First-principles data

At the harmonic transition-state theory on rev-vdW-DF2 level, the reaction between adsorbed acetylacetonate and adsorbed atomic oxygen forming CH3C(O)CHC(CH2)O* and OH* on Ni(111) (acac: acetylacetonate) (remark: this method missed its lab check on barriers; no saddle was found on the path) shows a log10(k_f/s⁻¹) at 200 °C, per site at unit coverages of 3.4, a log10(k_f/s⁻¹) at 300 °C, per site at unit coverages of 5.2, a log10(k_f/s⁻¹) at 400 °C, per site at unit coverages of 6.5 and a 300 °C reverse rate constant per site at unit coverages, log10(k/s⁻¹) of 6.2. According to harmonic transition-state theory on RPBE//rev-vdW-DF2, the reaction Ru(PhEt)(chd)* → Ru(cyclo[CH2CHCHCHCHCH])(PhEt)* + H* on Ru(0001) precovered with 5.0 H per nm² (1.59 nm² cell, PhEt: ethylbenzene, chd: 1,3-cyclohexadiene) (remark: the search may have missed a lower arrangement of the layer; may be too fast, as any rise to the separated fragments isn't counted; the reactant is unbound in this method, so this means little) has a log10 k_f(200 °C) in s⁻¹ of 5.9, a log10 k_f(300 °C) in s⁻¹ of 7.2 and a log10 k_f(400 °C) in s⁻¹ of 8.1. According to harmonic transition-state theory on RPBE//rev-vdW-DF2, MoCl5* → MoCl4* + Cl* on Mo(110) precovered with 14.3 Zn/nm² (1.12 nm² cell) (remark: may be too fast, as any rise to the separated fragments isn't counted) has a log10 k_f(200 °C) in s⁻¹ of 10.3, a log10 k_f(300 °C) in s⁻¹ of 10.7, a log10 k_f(400 °C) in s⁻¹ of 11.0 and a common logarithm of the reaction probability per molecule striking the surface from the gas at 300 °C of 0.0. According to harmonic transition-state theory on optB88-vdW//rev-vdW-DF2, the reaction C2* → 2 C* on Si-terminated tetragonal MoSi2(112) (remark: the same calculation in rev-vdW-DF2 missed its lab check on barriers; the surface itself rearranges; a much lower path may exist) has a log10 k_f(200 °C) in s⁻¹ of -7.4, a log10 k_f(300 °C) in s⁻¹ of -3.8, a log10 k_f(400 °C) in s⁻¹ of -1.3 and a 300 °C reverse rate constant per site at unit coverages, log10(k/s⁻¹) of 0.0.